When an Ag atom occupying a Zr lattice site in monoclinic O2Zr (total magnetization (μB): 1 for q = +2, 0 for q = +1, metastable minimum for q = +1) is calculated with HISS (remark: the same atoms are lower as another defect; the host itself traps this carrier about as well; this method missed its lab check), the (2+/+) level relative to the valence band maximum is 0.85 eV and the (2+/+) level's depth below the conduction band minimum is 5.29 eV.

We ran r²SCAN ΔSCF on HSE06 geometries on an N atom (bonded to 3 Si at 1.71 to 1.78 Å; 4.8 Å from the defect's centre; 5.3 Å into the amorphous Si3N4 from the interface at the N face (000-1) of GaN) at an N vacancy (charge 0; spin moment 1 μB; 5.1 Å into the amorphous Si3N4 from the interface at the Ga face (0001) of GaN) in a stack of Si3N4 on the polar faces of GaN (remark: atoms' shifts narrowly missed their lab check; one small model of the interface; the mean of any spin-split line; includes a wider rearrangement of the stack; atoms move off their sites; a lower structure may be missing; includes this model's interface dipole) and found that its N 1s binding energy shift referenced to the average in the interior of defect-free GaN is -0.12 eV.

When interstitial Mn in FeSi-type RuSi (space group P213) is calculated with DD-RSH-CAM (remark: a lower state may be missing; this method missed its lab check), the lowest stable charge state q is -1 e.

We ran PBEsol on As substituting for Si at the metastable form of the coincidence interface of Si-terminated NiSi2(111) with N-terminated TiN(111) (solute coverage 1 atom per 0.88 nm², 7:12 coincidence cell, 10.9° rotation, TiN strained -2.8% and -2.8%) (remark: not checked against measurements; an idealized interface, with no sites tried inside the TiN; the clean interface may be only metastable) and found that its minimum segregation energy over all sites, relative to a substitutional site in bulk NiSi2 (negative if bound) is -0.40 eV.

When a gain peak (mostly the rock of CH3 bonded to N; the higher in wavenumber of 2 such) in the infrared difference spectrum (after less before, reacting groups only, field normal to the surface, 20 cm-1 line width) of the step SiMe3(NMe2) → SiMe3* + NMe2* on Al(111) with no preadsorbed species (simulation cell of 1.1 nm²) is calculated with r²SCAN+rVV10 (remark: such values missed their lab check in r2SCAN+rVV10; the product may have lower forms), the vibrational frequency in the harmonic approximation is 1258 cm-1.

When a Ge atom occupying an Al lattice site in AlRh (space group Pm-3m) is calculated with r2SCAN, the Bader charge on Ge is 0.38 e, the μ(Ge) is 0 μ_B, the Ω_rel is 1.4 Å³, the minimum Ge-Rh distance is 2.56 Å and the minimum Ge-Al distance is 3.01 Å.

When Ti on Hf's site in HfZrO4 (space group Pc) (net spin 2 μB at charge +2 and 1 μB at charge +1) is calculated with HSE06 (remark: the same atoms are lower as another defect), the generalised configuration coordinate offset ΔQ between the +2 and +1 charge states is 2.82 amu^½ Å and the maximum atomic displacement between charge states +2 and +1 is 0.18 Å.

When an O atom (bonded to 2 Ga and 1 Zn; 2.56 Å from the defect) at interstitial H (charge +1; as a hydroxyl; nearest metals Ga at 2.3 Å, Ga at 2.6 Å, In at 2.8 Å, Zn at 2.9 Å and In at 3.0 Å) in amorphous InGaZnO4 (cooled at 3 K/ps) is calculated with LAK on r²SCAN geometries (remark: such values missed their lab check; a learned potential made the glass; includes a lasting rearrangement of the glass), the ¹⁷O quadrupole coupling C_Q (eQV_zz/h) is 4.37 MHz.